Q: What does GGA-PBEsol give for rhombohedral hafnium gallium silicide Hf2GaSi3 in #166?
A: The in-plane ρλ product is 10.20 10⁻¹⁶ Ω m², the product of resistivity and electron mean free path along the c direction is 13.45 10⁻¹⁶ Ω m², the Poisson's ratio (Hill) is 0.421, the polycrystalline longitudinal elastic wave velocity v_l is 4.223 km s⁻¹, the polycrystalline transverse sound velocity is 1.563 km s⁻¹ and the Debye temperature from elastic constants is 212.3 K.

Task: estimate the GGA-PBEsol result for tetragonal intermetallic Ti4NiAl in #97.
Answer: in-plane ρλ product 21.07 10⁻¹⁶ Ω m², product of resistivity and electron mean free path along the c direction 9.298 10⁻¹⁶ Ω m², Poisson's ratio (Hill) 0.434, polycrystalline longitudinal elastic wave velocity v_l 5.582 km s⁻¹, polycrystalline transverse sound velocity 1.901 km s⁻¹ and Debye temperature from elastic constants 258.1 K

Task: estimate the GGA-PBEsol result for TaTi2Ru in P4/mmm (on the lattice of ZrTi2Ru).
Answer: in-plane ρλ product 7.422 10⁻¹⁶ Ω m² and product of resistivity and electron mean free path along the c direction 21.61 10⁻¹⁶ Ω m²

Q: What does r²SCAN give for hexagonal hafnium palladium germanide HfPdGe in #187?
A: The in-plane ρλ product is 24.09 10⁻¹⁶ Ω m² and the product of resistivity and electron mean free path along the c direction is 9.228 10⁻¹⁶ Ω m².

Task: estimate the GGA-PBEsol result for rhombohedral intermetallic Hf2V3Rh in #166.
Answer: in-plane ρλ product 20.14 10⁻¹⁶ Ω m², product of resistivity and electron mean free path along the c direction 15.28 10⁻¹⁶ Ω m², Poisson's ratio (Hill) 0.337, polycrystalline longitudinal elastic wave velocity v_l 5.078 km s⁻¹, polycrystalline transverse sound velocity 2.517 km s⁻¹ and Debye temperature from elastic constants 335.6 K

Q: What does GGA-PBEsol give for Lu2Ga in I4/mmm (on the lattice of Y2Ga)?
A: The in-plane ρλ product is 14.80 10⁻¹⁶ Ω m² and the product of resistivity and electron mean free path along the c direction is 32.25 10⁻¹⁶ Ω m².

Q: What does GGA-PBEsol give for tetragonal intermetallic WPtAu in #107?
A: The in-plane ρλ product is 8.496 10⁻¹⁶ Ω m², the product of resistivity and electron mean free path along the c direction is 12.31 10⁻¹⁶ Ω m², the Poisson's ratio (Hill) is 0.332, the polycrystalline longitudinal elastic wave velocity v_l is 4.309 km s⁻¹, the polycrystalline transverse sound velocity is 2.163 km s⁻¹ and the Debye temperature from elastic constants is 288.2 K.

Q: What does GGA-PBEsol give for tetragonal intermetallic YHfZn4 in #123?
A: The in-plane ρλ product is 9.529 10⁻¹⁶ Ω m², the product of resistivity and electron mean free path along the c direction is 15.49 10⁻¹⁶ Ω m², the Poisson's ratio (Hill) is 0.283, the polycrystalline longitudinal elastic wave velocity v_l is 4.212 km s⁻¹, the polycrystalline transverse sound velocity is 2.315 km s⁻¹ and the Debye temperature from elastic constants is 297.4 K.

Q: What does GGA-PBEsol give for rhombohedral intermetallic BaRhAu2 in #166 (on the lattice of BaRhCu2)?
A: The in-plane ρλ product is 10.51 10⁻¹⁶ Ω m² and the product of resistivity and electron mean free path along the c direction is 28.41 10⁻¹⁶ Ω m².

Task: estimate the GGA-PBEsol result for tetragonal strontium iridium cobalt silicide SrIrCoSi2 in #119.
Answer: in-plane ρλ product 22.60 10⁻¹⁶ Ω m², product of resistivity and electron mean free path along the c direction 14.48 10⁻¹⁶ Ω m², Poisson's ratio (Hill) 0.201, polycrystalline longitudinal elastic wave velocity v_l 5.212 km s⁻¹, polycrystalline transverse sound velocity 3.189 km s⁻¹ and Debye temperature from elastic constants 410.2 K

Q: What does GGA-PBEsol give for body-centered cubic tantalum (-1.5% biaxial strain in the (111) plane)?
A: The in-plane ρλ product is 4.098 10⁻¹⁶ Ω m², the product of resistivity and electron mean free path along the c direction is 3.981 10⁻¹⁶ Ω m², the energy relative to the unstrained structure is 7.026 meV/atom and the average in-plane stress (tensile positive) is -4.564 GPa.

Task: estimate the WC result for face-centered cubic gold (+1.5% uniaxial strain along [111]).
Answer: in-plane ρλ product 8.446 10⁻¹⁶ Ω m² and product of resistivity and electron mean free path along the c direction 8.551 10⁻¹⁶ Ω m²